Relaxed structures from a DFT study of Y on Ta's site at the 1/2⟨111⟩ edge dislocation in Ta (Im-3m)

They can include metastable forms and reference structures, such as a clean host or a free molecule. Learned potentials proposed many of the starting structures, and made any amorphous part.

The defect in the dipole's cell (Ta413Y), relaxed in PBEsol with the first 234 atoms held:
414
Lattice="32.7401 0 0 0.522 27.8847 -2.6796 0 0 8.0389" pbc="T T T"
Ta 11.855 17.828 -1.352
Ta 14.636 17.769 -1.359
Ta 6.124 22.392 -1.351
Ta 14.77 22.425 -1.352
Ta 9.01 22.459 -1.354
Ta 11.891 22.471 -1.352
Ta 6.016 26.922 -1.368
Ta 8.977 27.024 -1.365
Ta 6.289 17.736 -1.341
Ta 9.064 17.816 -1.35
Ta 11.919 27.045 -1.347
Ta 14.866 26.98 -1.337
Ta 6.184 5.792 -0.051
Ta 9.29 5.956 -0.074
Ta 5.526 10.532 -0.064
Ta 8.22 10.731 -0.057
Ta 3.452 1.175 -0.011
Ta 6.456 1.334 -0.024
Ta 15.372 1.312 -0.002
Ta 9.433 1.44 -0.022
Ta 12.394 1.43 0
Ta 24.4 5.441 -0.013
Ta 27.278 5.415 -0.011
Ta 30.16 5.448 -0.01
Ta 0.31 5.53 -0.017
Ta 21.514 5.519 -0.007
Ta 3.221 5.647 -0.031
Ta 18.609 5.633 0.006
Ta 15.654 5.775 0.022
Ta 24.496 10.09 -0.008
Ta 27.282 10.057 -0.012
Ta 30.071 10.093 -0.016
Ta 21.73 10.191 0.004
Ta 32.836 10.195 -0.029
Ta 2.827 10.346 -0.049
Ta 18.999 10.337 0.022
Ta 16.301 10.52 0.037
Ta 13.612 10.721 0.035
Ta 10.917 10.816 -0.008
Ta 5.425 15.317 -0.012
Ta 16.416 15.313 -0.011
Ta 8.166 15.443 -0.017
Ta 13.68 15.44 -0.005
Ta 10.923 15.487 -0.01
Ta 5.278 20.05 0.007
Ta 8.097 20.133 -0.005
Ta 13.757 20.134 -0.019
Ta 10.927 20.164 -0.012
Ta 8.014 24.724 -0.022
Ta 13.852 24.733 -0.004
Ta 10.933 24.766 -0.014
Ta 12.561 5.95 0.053
Ta 7.46 8.271 1.176
Ta 10.058 8.4 1.231
Ta 2.375 3.358 1.334
Ta 17.459 3.445 1.331
Ta 5.379 3.523 1.317
Ta 14.437 3.62 1.349
Ta 8.407 3.675 1.308
Ta 11.422 3.705 1.332
Ta 26.337 7.727 1.329
Ta 29.168 7.74 1.324
Ta 23.509 7.775 1.338
Ta 31.992 7.807 1.313
Ta 2.052 7.918 1.29
Ta 4.8 8.064 1.252
Ta 1.853 12.686 1.319
Ta 18.179 12.797 1.345
Ta 4.556 12.866 1.307
Ta 7.261 13.045 1.297
Ta 10 13.134 1.318
Ta 15.557 17.735 1.316
Ta 7.211 17.77 1.335
Ta 9.994 17.827 1.328
Ta 12.784 17.816 1.326
Ta 7.087 22.419 1.327
Ta 9.971 22.469 1.326
Ta 12.85 22.462 1.329
Ta 15.854 26.941 1.343
Ta 7.006 26.964 1.311
Ta 9.959 27.041 1.319
Ta 12.899 27.032 1.338
Ta 20.7 7.869 1.353
Ta 17.931 8 1.388
Ta 15.235 8.176 1.435
Ta 15.479 12.982 1.357
Ta 12.756 13.113 1.352
Ta 12.629 8.385 1.503
Ta 4.202 5.692 2.644
Ta 7.202 5.856 2.614
Ta 10.363 5.958 2.646
Ta 1.011 10.242 2.645
Ta 3.728 10.404 2.624
Ta 6.424 10.602 2.617
Ta 9.121 10.777 2.63
Ta 4.454 1.229 2.664
Ta 16.371 1.258 2.674
Ta 7.45 1.376 2.654
Ta 13.385 1.398 2.68
Ta 10.42 1.453 2.664
Ta 25.359 5.426 2.667
Ta 28.238 5.42 2.67
Ta 22.477 5.488 2.669
Ta 31.122 5.47 2.668
Ta 1.277 5.566 2.659
Ta 19.581 5.592 2.681
Ta 16.645 5.724 2.694
Ta 13.601 5.907 2.734
Ta 25.423 10.071 2.669
Ta 28.213 10.061 2.667
Ta 30.996 10.12 2.661
Ta 22.649 10.151 2.679
Ta 19.905 10.285 2.695
Ta 17.199 10.456 2.713
Ta 14.51 10.66 2.716
Ta 11.815 10.803 2.696
Ta 3.613 15.205 2.676
Ta 17.322 15.259 2.665
Ta 6.336 15.366 2.664
Ta 14.595 15.405 2.675
Ta 9.084 15.467 2.664
Ta 11.843 15.481 2.672
Ta 6.216 20.083 2.682
Ta 9.04 20.15 2.671
Ta 14.699 20.112 2.657
Ta 11.871 20.161 2.666
Ta 6.058 24.664 2.655
Ta 8.988 24.746 2.66
Ta 14.828 24.707 2.678
Ta 11.906 24.763 2.67
Ta 8.321 8.349 3.827
Ta 5.696 8.124 3.917
Ta 0.395 3.265 4.02
Ta 3.371 3.411 4.008
Ta 18.457 3.39 4.005
Ta 6.389 3.582 3.99
Ta 15.448 3.561 4.022
Ta 9.412 3.696 3.997
Ta 12.428 3.689 4.02
Ta 27.281 7.724 4.008
Ta 0.189 7.84 3.988
Ta 21.633 7.833 4.026
Ta 24.45 7.754 4.015
Ta 30.111 7.757 4.001
Ta 2.975 7.963 3.957
Ta 10.906 8.393 4.021
Ta 2.755 12.745 3.994
Ta 19.079 12.739 4.021
Ta 5.456 12.93 3.983
Ta 16.379 12.921 4.033
Ta 8.17 13.087 3.979
Ta 10.92 13.139 4.009
Ta 13.668 13.081 4.038
Ta 5.37 17.695 4.024
Ta 8.136 17.797 4.011
Ta 10.925 17.831 4.008
Ta 13.711 17.797 4.004
Ta 8.049 22.442 4.005
Ta 13.809 22.446 4.009
Ta 10.931 22.473 4.006
Ta 5.021 26.875 3.994
Ta 7.993 26.998 3.992
Ta 10.939 27.048 4.005
Ta 13.882 27.01 4.021
Ta 18.849 7.953 4.055
Ta 16.126 8.109 4.093
Ta 13.497 8.335 4.184
Ta 17.372 1.202 5.349
Ta 5.456 1.284 5.339
Ta 8.444 1.413 5.335
Ta 26.318 5.417 5.347
Ta 29.198 5.43 5.35
Ta 23.439 5.462 5.347
Ta 32.085 5.498 5.346
Ta 2.246 5.605 5.333
Ta 5.189 5.74 5.317
Ta 8.249 5.922 5.276
Ta 26.352 10.06 5.348
Ta 29.143 10.073 5.346
Ta 31.918 10.155 5.336
Ta 1.921 10.292 5.318
Ta 4.627 10.466 5.299
Ta 7.32 10.672 5.3
Ta 10.018 10.806 5.327
Ta 7.25 15.409 5.342
Ta 10.004 15.482 5.346
Ta 12.814 20.15 5.343
Ta 9.983 20.16 5.349
Ta 7.038 24.697 5.336
Ta 9.961 24.76 5.342
Ta 2.45 1.121 5.352
Ta 11.407 1.449 5.353
Ta 14.378 1.357 5.36
Ta 20.549 5.554 5.356
Ta 17.63 5.677 5.368
Ta 14.644 5.837 5.394
Ta 11.507 5.959 5.377
Ta 23.571 10.117 5.355
Ta 20.815 10.236 5.369
Ta 18.097 10.394 5.388
Ta 15.404 10.589 5.397
Ta 12.712 10.77 5.39
Ta 4.518 15.263 5.351
Ta 15.508 15.362 5.352
Ta 12.762 15.465 5.354
Ta 7.156 20.11 5.358
Ta 12.879 24.753 5.352
Ta 9.189 8.391 6.52
Ta 3.892 8.011 6.624
Ta 6.586 8.191 6.572
Ta 1.382 3.31 6.697
Ta 19.451 3.338 6.679
Ta 4.373 3.466 6.682
Ta 16.456 3.501 6.696
Ta 7.401 3.637 6.664
Ta 10.419 3.708 6.684
Ta 13.432 3.663 6.708
Ta 25.393 7.737 6.691
Ta 28.225 7.728 6.686
Ta 22.569 7.802 6.701
Ta 31.052 7.78 6.677
Ta 1.123 7.877 6.66
Ta 19.771 7.909 6.722
Ta 0.948 12.629 6.683
Ta 19.98 12.682 6.695
Ta 3.656 12.804 6.67
Ta 17.279 12.858 6.708
Ta 6.357 12.991 6.659
Ta 14.575 13.037 6.719
Ta 9.083 13.117 6.666
Ta 11.839 13.132 6.7
Ta 17.023 8.051 6.76
Ta 14.357 8.252 6.83
Ta 11.758 8.401 6.805
Ta 25.481 17.067 -1.386
Ta 22.784 17.28 -1.399
Ta 20.1 17.484 -1.388
Ta 17.387 17.648 -1.372
Y 26.801 21.914 -1.353
Ta 23.472 22.056 -1.381
Ta 20.55 22.208 -1.368
Ta 17.651 22.332 -1.359
Ta 26.808 26.446 -1.354
Ta 23.83 26.533 -1.358
Ta 20.833 26.688 -1.351
Ta 3.033 26.777 -1.359
Ta 28.183 17.047 -1.322
Ta 30.885 17.234 -1.301
Ta 0.831 17.429 -1.309
Ta 3.542 17.597 -1.325
Ta 30.141 22.008 -1.307
Ta 33.075 22.155 -1.329
Ta 3.24 22.281 -1.341
Ta 29.782 26.495 -1.344
Ta 32.775 26.624 -1.349
Ta 17.838 26.849 -1.339
Ta 24.678 19.507 -0.19
Ta 22.064 19.771 -0.078
Ta 19.347 19.929 -0.056
Ta 24.326 0.879 -0.026
Ta 27.269 0.851 -0.004
Ta 30.222 0.905 0.004
Ta 0.457 1.025 -0.002
Ta 21.368 0.989 -0.024
Ta 18.372 1.15 -0.013
Ta 27.29 14.72 -0.006
Ta 24.53 14.783 -0.041
Ta 30.039 14.8 0.021
Ta 21.819 14.957 -0.033
Ta 32.747 14.969 0.009
Ta 2.709 15.147 0.001
Ta 19.122 15.141 -0.024
Ta 2.488 19.923 0.03
Ta 16.569 20.051 -0.029
Ta 28.842 24.196 0.018
Ta 22.739 24.336 -0.012
Ta 25.733 24.298 0.022
Ta 31.87 24.328 -0.007
Ta 2.127 24.489 -0.017
Ta 19.741 24.505 -0.003
Ta 5.086 24.627 -0.024
Ta 16.78 24.64 0.001
Ta 27.28 19.368 0.056
Ta 29.843 19.583 0.144
Ta 32.494 19.773 0.055
Ta 26.303 3.129 1.327
Ta 29.22 3.149 1.336
Ta 23.384 3.182 1.318
Ta 32.151 3.229 1.341
Ta 20.441 3.291 1.316
Ta 26.364 12.393 1.326
Ta 29.128 12.417 1.334
Ta 23.608 12.474 1.322
Ta 31.874 12.527 1.332
Ta 20.88 12.622 1.331
Ta 26.377 17.03 1.313
Ta 23.678 17.208 1.285
Ta 20.997 17.423 1.288
Ta 4.453 17.648 1.349
Ta 18.296 17.599 1.302
Ta 24.527 21.98 1.282
Ta 1.305 22.199 1.349
Ta 21.526 22.163 1.308
Ta 4.204 22.321 1.335
Ta 18.612 22.295 1.317
Ta 15.727 22.398 1.326
Ta 27.794 26.43 1.329
Ta 24.817 26.51 1.331
Ta 30.779 26.524 1.332
Ta 21.831 26.633 1.329
Ta 1.035 26.673 1.327
Ta 4.031 26.828 1.317
Ta 18.835 26.796 1.338
Ta 29.082 17.113 1.37
Ta 31.777 17.302 1.378
Ta 1.728 17.49 1.366
Ta 31.102 22.064 1.369
Ta 28.058 21.876 1.476
Ta 25.554 19.469 2.481
Ta 25.446 14.751 2.649
Ta 22.721 14.896 2.642
Ta 22.957 19.707 2.573
Ta 20.263 19.881 2.616
Ta 17.5 20.016 2.644
Ta 25.313 0.863 2.655
Ta 28.255 0.855 2.678
Ta 31.206 0.933 2.681
Ta 22.354 0.951 2.651
Ta 1.453 1.072 2.675
Ta 19.369 1.097 2.663
Ta 28.213 14.736 2.684
Ta 30.945 14.855 2.697
Ta 0.909 15.029 2.686
Ta 20.022 15.083 2.653
Ta 0.659 19.827 2.727
Ta 3.416 19.967 2.699
Ta 26.804 24.151 2.667
Ta 29.851 24.23 2.685
Ta 23.758 24.269 2.656
Ta 20.733 24.447 2.674
Ta 32.879 24.387 2.668
Ta 3.119 24.539 2.66
Ta 17.761 24.599 2.681
Ta 28.121 19.445 2.834
Ta 30.714 19.656 2.778
Ta 25.544 21.898 3.859
Ta 27.275 3.124 4.009
Ta 21.425 3.249 3.996
Ta 24.358 3.153 4.001
Ta 30.196 3.168 4.016
Ta 24.524 12.437 4.001
Ta 27.286 12.389 4.009
Ta 30.047 12.446 4.014
Ta 21.786 12.569 4.006
Ta 32.784 12.576 4.008
Ta 27.286 17.021 4.015
Ta 24.582 17.145 3.964
Ta 21.892 17.355 3.962
Ta 2.634 17.545 4.039
Ta 19.202 17.546 3.977
Ta 16.473 17.694 3.992
Ta 22.519 22.112 3.979
Ta 32.097 22.113 4.036
Ta 2.278 22.243 4.023
Ta 19.583 22.252 3.992
Ta 5.167 22.356 4.012
Ta 16.688 22.367 4.004
Ta 25.822 26.446 4.004
Ta 28.796 26.483 4.003
Ta 22.831 26.574 4.005
Ta 31.779 26.576 4.011
Ta 2.034 26.726 4.003
Ta 19.833 26.74 4.013
Ta 16.842 26.898 4.023
Ta 29.988 17.171 4.052
Ta 32.674 17.369 4.054
Ta 29.08 21.948 4.059
Ta 26.396 19.375 5.241
Ta 23.832 19.632 5.207
Ta 26.292 0.838 5.345
Ta 23.344 0.904 5.334
Ta 20.37 1.042 5.34
Ta 26.367 14.725 5.34
Ta 23.625 14.833 5.316
Ta 20.922 15.022 5.33
Ta 18.223 15.201 5.34
Ta 21.171 19.827 5.289
Ta 18.429 19.974 5.314
Ta 15.634 20.083 5.334
Ta 24.769 24.225 5.319
Ta 27.874 24.284 5.313
Ta 1.134 24.443 5.345
Ta 21.74 24.385 5.348
Ta 4.103 24.583 5.338
Ta 29.235 0.868 5.358
Ta 32.199 0.978 5.358
Ta 29.131 14.759 5.376
Ta 31.849 14.909 5.372
Ta 1.809 15.087 5.363
Ta 31.603 19.716 5.426
Ta 1.571 19.876 5.399
Ta 4.346 20.007 5.371
Ta 30.868 24.285 5.355
Ta 18.751 24.551 5.358
Ta 15.801 24.677 5.36
Ta 28.991 19.482 5.529
Ta 25.331 3.135 6.683
Ta 28.247 3.13 6.691
Ta 22.405 3.212 6.676
Ta 31.172 3.197 6.698
Ta 25.443 12.408 6.682
Ta 28.208 12.396 6.692
Ta 22.695 12.519 6.683
Ta 30.961 12.483 6.693

The defect in the dipole's cell (Ta413Y), relaxed in PBEsol with the first 233 atoms held:
414
Lattice="32.7401 0 0 0.522 27.8847 -2.6796 0 0 8.0389" pbc="T T T"
Ta 17.391 17.65 -1.373
Ta 11.855 17.828 -1.352
Ta 14.636 17.769 -1.359
Ta 14.77 22.425 -1.352
Ta 9.01 22.459 -1.354
Ta 11.891 22.471 -1.352
Ta 8.977 27.024 -1.365
Ta 9.064 17.816 -1.35
Ta 17.841 26.846 -1.341
Ta 11.919 27.045 -1.347
Ta 14.866 26.98 -1.337
Ta 6.184 5.792 -0.051
Ta 9.29 5.956 -0.074
Ta 5.526 10.532 -0.064
Ta 8.22 10.731 -0.057
Ta 18.372 1.148 -0.014
Ta 6.456 1.334 -0.024
Ta 15.372 1.312 -0.002
Ta 9.433 1.44 -0.022
Ta 12.394 1.43 0
Ta 24.4 5.441 -0.013
Ta 27.278 5.415 -0.011
Ta 30.16 5.448 -0.01
Ta 0.31 5.53 -0.017
Ta 21.514 5.519 -0.007
Ta 3.221 5.647 -0.031
Ta 18.609 5.633 0.006
Ta 15.654 5.775 0.022
Ta 24.496 10.09 -0.008
Ta 27.282 10.057 -0.012
Ta 30.071 10.093 -0.016
Ta 21.73 10.191 0.004
Ta 32.836 10.195 -0.029
Ta 2.827 10.346 -0.049
Ta 18.999 10.337 0.022
Ta 16.301 10.52 0.037
Ta 13.612 10.721 0.035
Ta 10.917 10.816 -0.008
Ta 19.126 15.146 -0.025
Ta 5.425 15.317 -0.012
Ta 16.416 15.313 -0.011
Ta 8.166 15.443 -0.017
Ta 13.68 15.44 -0.005
Ta 10.923 15.487 -0.01
Ta 8.097 20.133 -0.005
Ta 13.757 20.134 -0.019
Ta 16.574 20.053 -0.031
Ta 10.927 20.164 -0.012
Ta 16.786 24.638 0.001
Ta 8.014 24.724 -0.022
Ta 13.852 24.733 -0.004
Ta 10.933 24.766 -0.014
Ta 12.561 5.95 0.053
Ta 7.46 8.271 1.176
Ta 10.058 8.4 1.231
Ta 20.44 3.291 1.316
Ta 2.375 3.358 1.334
Ta 17.459 3.445 1.331
Ta 5.379 3.523 1.317
Ta 14.437 3.62 1.349
Ta 8.407 3.675 1.308
Ta 11.422 3.705 1.332
Ta 26.337 7.727 1.329
Ta 29.168 7.74 1.324
Ta 23.509 7.775 1.338
Ta 31.992 7.807 1.313
Ta 2.052 7.918 1.29
Ta 4.8 8.064 1.252
Ta 20.884 12.626 1.33
Ta 18.179 12.797 1.345
Ta 4.556 12.866 1.307
Ta 7.261 13.045 1.297
Ta 10 13.134 1.318
Ta 15.557 17.735 1.316
Ta 7.211 17.77 1.335
Ta 9.994 17.827 1.328
Ta 12.784 17.816 1.326
Ta 15.732 22.398 1.326
Ta 9.971 22.469 1.326
Ta 12.85 22.462 1.329
Ta 15.854 26.941 1.343
Ta 7.006 26.964 1.311
Ta 9.959 27.041 1.319
Ta 12.899 27.032 1.338
Ta 20.7 7.869 1.353
Ta 17.931 8 1.388
Ta 15.235 8.176 1.435
Ta 15.479 12.982 1.357
Ta 12.756 13.113 1.352
Ta 12.629 8.385 1.503
Ta 4.202 5.692 2.644
Ta 7.202 5.856 2.614
Ta 10.363 5.958 2.646
Ta 1.011 10.242 2.645
Ta 3.728 10.404 2.624
Ta 6.424 10.602 2.617
Ta 9.121 10.777 2.63
Ta 17.507 20.017 2.642
Ta 4.454 1.229 2.664
Ta 16.371 1.258 2.674
Ta 7.45 1.376 2.654
Ta 13.385 1.398 2.68
Ta 10.42 1.453 2.664
Ta 25.359 5.426 2.667
Ta 28.238 5.42 2.67
Ta 22.477 5.488 2.669
Ta 31.122 5.47 2.668
Ta 1.277 5.566 2.659
Ta 19.581 5.592 2.681
Ta 16.645 5.724 2.694
Ta 13.601 5.907 2.734
Ta 25.423 10.071 2.669
Ta 28.213 10.061 2.667
Ta 30.996 10.12 2.661
Ta 22.649 10.151 2.679
Ta 19.905 10.285 2.695
Ta 17.199 10.456 2.713
Ta 14.51 10.66 2.716
Ta 11.815 10.803 2.696
Ta 17.322 15.259 2.665
Ta 6.336 15.366 2.664
Ta 14.595 15.405 2.675
Ta 9.084 15.467 2.664
Ta 11.843 15.481 2.672
Ta 9.04 20.15 2.671
Ta 14.699 20.112 2.657
Ta 11.871 20.161 2.666
Ta 8.988 24.746 2.66
Ta 14.828 24.707 2.678
Ta 11.906 24.763 2.67
Ta 8.321 8.349 3.827
Ta 5.696 8.124 3.917
Ta 21.424 3.248 3.995
Ta 3.371 3.411 4.008
Ta 18.457 3.39 4.005
Ta 6.389 3.582 3.99
Ta 15.448 3.561 4.022
Ta 9.412 3.696 3.997
Ta 12.428 3.689 4.02
Ta 27.281 7.724 4.008
Ta 0.189 7.84 3.988
Ta 21.633 7.833 4.026
Ta 24.45 7.754 4.015
Ta 30.111 7.757 4.001
Ta 2.975 7.963 3.957
Ta 10.906 8.393 4.021
Ta 21.789 12.573 4.006
Ta 2.755 12.745 3.994
Ta 19.079 12.739 4.021
Ta 5.456 12.93 3.983
Ta 16.379 12.921 4.033
Ta 8.17 13.087 3.979
Ta 10.92 13.139 4.009
Ta 13.668 13.081 4.038
Ta 16.476 17.695 3.991
Ta 8.136 17.797 4.011
Ta 10.925 17.831 4.008
Ta 13.711 17.797 4.004
Ta 8.049 22.442 4.005
Ta 13.809 22.446 4.009
Ta 16.695 22.367 4.003
Ta 10.931 22.473 4.006
Ta 16.845 26.896 4.022
Ta 7.993 26.998 3.992
Ta 10.939 27.048 4.005
Ta 13.882 27.01 4.021
Ta 18.849 7.953 4.055
Ta 16.126 8.109 4.093
Ta 13.497 8.335 4.184
Ta 17.372 1.202 5.349
Ta 5.456 1.284 5.339
Ta 8.444 1.413 5.335
Ta 26.318 5.417 5.347
Ta 29.198 5.43 5.35
Ta 23.439 5.462 5.347
Ta 32.085 5.498 5.346
Ta 2.246 5.605 5.333
Ta 5.189 5.74 5.317
Ta 8.249 5.922 5.276
Ta 26.352 10.06 5.348
Ta 29.143 10.073 5.346
Ta 31.918 10.155 5.336
Ta 1.921 10.292 5.318
Ta 4.627 10.466 5.299
Ta 7.32 10.672 5.3
Ta 10.018 10.806 5.327
Ta 18.225 15.203 5.339
Ta 7.25 15.409 5.342
Ta 10.004 15.482 5.346
Ta 12.814 20.15 5.343
Ta 15.638 20.085 5.333
Ta 9.983 20.16 5.349
Ta 9.961 24.76 5.342
Ta 11.407 1.449 5.353
Ta 14.378 1.357 5.36
Ta 20.549 5.554 5.356
Ta 17.63 5.677 5.368
Ta 14.644 5.837 5.394
Ta 11.507 5.959 5.377
Ta 23.571 10.117 5.355
Ta 20.815 10.236 5.369
Ta 18.097 10.394 5.388
Ta 15.404 10.589 5.397
Ta 12.712 10.77 5.39
Ta 15.508 15.362 5.352
Ta 12.762 15.465 5.354
Ta 15.805 24.675 5.359
Ta 12.879 24.753 5.352
Ta 9.189 8.391 6.52
Ta 3.892 8.011 6.624
Ta 6.586 8.191 6.572
Ta 19.451 3.338 6.679
Ta 4.373 3.466 6.682
Ta 16.456 3.501 6.696
Ta 7.401 3.637 6.664
Ta 10.419 3.708 6.684
Ta 13.432 3.663 6.708
Ta 25.393 7.737 6.691
Ta 28.225 7.728 6.686
Ta 22.569 7.802 6.701
Ta 31.052 7.78 6.677
Ta 1.123 7.877 6.66
Ta 19.771 7.909 6.722
Ta 19.98 12.682 6.695
Ta 3.656 12.804 6.67
Ta 17.279 12.858 6.708
Ta 6.357 12.991 6.659
Ta 14.575 13.037 6.719
Ta 9.083 13.117 6.666
Ta 11.839 13.132 6.7
Ta 17.023 8.051 6.76
Ta 14.357 8.252 6.83
Ta 11.758 8.401 6.805
Ta 28.202 17.024 -1.356
Ta 25.502 17.141 -1.396
Ta 22.816 17.319 -1.398
Ta 20.12 17.494 -1.387
Ta 26.489 21.932 -1.398
Ta 23.461 22.083 -1.383
Ta 20.537 22.207 -1.37
Ta 17.649 22.326 -1.359
Ta 6.127 22.396 -1.351
Ta 23.802 26.556 -1.353
Ta 3.018 26.769 -1.358
Ta 6.015 26.924 -1.369
Ta 30.909 17.182 -1.308
Ta 0.861 17.406 -1.306
Ta 3.557 17.597 -1.324
Ta 6.294 17.736 -1.341
Ta 33.035 22.145 -1.326
Ta 3.23 22.288 -1.339
Ta 26.779 26.476 -1.347
Ta 29.753 26.459 -1.347
Ta 32.752 26.597 -1.348
Ta 20.816 26.7 -1.346
Ta 30.01 21.922 -1.2
Ta 27.369 19.433 -0.15
Ta 24.776 19.613 -0.135
Ta 22.107 19.784 -0.077
Ta 19.364 19.926 -0.05
Ta 24.323 0.893 -0.027
Ta 27.274 0.851 -0.018
Ta 30.218 0.891 0.003
Ta 0.445 1.01 0.001
Ta 21.357 1.004 -0.022
Ta 3.449 1.174 -0.011
Ta 27.274 14.731 -0.026
Ta 24.538 14.821 -0.043
Ta 30.04 14.773 0.009
Ta 32.761 14.943 0.01
Ta 21.83 14.976 -0.035
Ta 2.719 15.14 -0.002
Ta 2.512 19.925 0.035
Ta 5.288 20.054 0.007
Ta 25.714 24.216 -0.029
Ta 28.758 24.158 -0.01
Ta 31.811 24.295 -0.002
Ta 22.694 24.357 -0.014
Ta 2.1 24.48 -0.019
Ta 19.721 24.507 -0.006
Ta 5.077 24.629 -0.026
Ta 32.544 19.751 0.074
Ta 29.938 19.5 0.186
Ta 27.522 21.87 1.188
Ta 26.306 3.127 1.326
Ta 29.222 3.142 1.334
Ta 23.384 3.186 1.318
Ta 32.152 3.225 1.34
Ta 26.355 12.403 1.319
Ta 29.12 12.406 1.328
Ta 23.606 12.488 1.319
Ta 31.873 12.512 1.329
Ta 1.858 12.679 1.318
Ta 29.112 17.048 1.345
Ta 26.407 17.09 1.288
Ta 23.712 17.258 1.279
Ta 21.024 17.439 1.287
Ta 4.466 17.649 1.35
Ta 18.307 17.599 1.303
Ta 24.461 22.032 1.281
Ta 1.286 22.196 1.346
Ta 21.511 22.164 1.305
Ta 4.2 22.33 1.336
Ta 18.611 22.289 1.317
Ta 7.089 22.423 1.327
Ta 27.78 26.428 1.329
Ta 24.8 26.507 1.325
Ta 30.761 26.526 1.325
Ta 21.813 26.647 1.33
Ta 1.016 26.66 1.328
Ta 4.019 26.826 1.316
Ta 18.825 26.8 1.337
Ta 31.813 17.251 1.371
Ta 1.758 17.476 1.367
Ta 31.034 22.013 1.371
Ta 25.645 19.547 2.505
Ta 25.446 14.776 2.636
Ta 22.733 14.92 2.643
Ta 20.031 15.09 2.649
Ta 28.209 19.368 2.636
Ta 23.007 19.73 2.595
Ta 20.286 19.88 2.618
Ta 26.722 24.186 2.639
Ta 29.832 24.311 2.636
Ta 28.251 0.842 2.673
Ta 25.309 0.86 2.658
Ta 31.203 0.919 2.682
Ta 22.35 0.959 2.658
Ta 1.446 1.065 2.675
Ta 19.364 1.103 2.664
Ta 28.199 14.725 2.665
Ta 30.955 14.813 2.696
Ta 0.924 15.009 2.684
Ta 3.622 15.2 2.675
Ta 0.702 19.815 2.73
Ta 3.433 19.972 2.705
Ta 6.222 20.086 2.681
Ta 23.703 24.299 2.661
Ta 32.834 24.368 2.667
Ta 3.095 24.538 2.658
Ta 20.71 24.456 2.671
Ta 17.755 24.598 2.679
Ta 6.058 24.667 2.655
Ta 30.818 19.54 2.837
Ta 27.277 3.124 4.009
Ta 24.358 3.16 4
Ta 30.196 3.162 4.016
Ta 0.394 3.265 4.019
Ta 27.277 12.391 4.001
Ta 30.04 12.43 4.01
Ta 24.52 12.452 3.998
Ta 32.784 12.564 4.006
Ta 27.305 17.038 3.982
Ta 30.009 17.094 4.043
Ta 24.604 17.195 3.959
Ta 21.92 17.378 3.963
Ta 2.657 17.537 4.041
Ta 19.216 17.547 3.977
Ta 5.378 17.696 4.024
Y 28.769 21.922 4.017
Ta 25.42 21.977 3.957
Ta 22.481 22.122 3.983
Ta 32.084 22.094 4.029
Ta 2.263 22.244 4.022
Ta 19.575 22.247 3.993
Ta 5.163 22.364 4.012
Ta 25.796 26.482 4
Ta 28.767 26.452 4.012
Ta 22.81 26.6 4.005
Ta 31.75 26.554 4.014
Ta 2.015 26.716 4.006
Ta 19.821 26.747 4.013
Ta 5.018 26.877 3.993
Ta 32.708 17.328 4.056
Ta 26.503 19.468 5.173
Ta 26.289 0.85 5.339
Ta 23.342 0.917 5.335
Ta 20.363 1.049 5.34
Ta 26.356 14.746 5.322
Ta 23.633 14.867 5.319
Ta 20.93 15.032 5.326
Ta 23.894 19.673 5.26
Ta 21.2 19.832 5.289
Ta 18.438 19.968 5.318
Ta 24.703 24.261 5.338
Ta 1.093 24.417 5.346
Ta 21.702 24.411 5.348
Ta 4.086 24.583 5.336
Ta 7.039 24.699 5.335
Ta 29.23 0.871 5.362
Ta 32.194 0.969 5.365
Ta 2.45 1.122 5.352
Ta 29.122 14.738 5.357
Ta 31.86 14.873 5.376
Ta 1.82 15.078 5.359
Ta 4.524 15.259 5.351
Ta 1.598 19.872 5.402
Ta 4.355 20.015 5.375
Ta 7.16 20.112 5.358
Ta 30.797 24.247 5.377
Ta 27.692 24.282 5.384
Ta 18.738 24.551 5.355
Ta 29.095 19.39 5.483
Ta 31.663 19.678 5.476
Ta 25.333 3.142 6.682
Ta 28.25 3.132 6.691
Ta 22.406 3.216 6.675
Ta 31.172 3.194 6.698
Ta 1.381 3.308 6.698
Ta 25.436 12.423 6.678
Ta 28.198 12.394 6.684
Ta 22.695 12.53 6.681
Ta 30.958 12.468 6.691
Ta 0.952 12.621 6.682
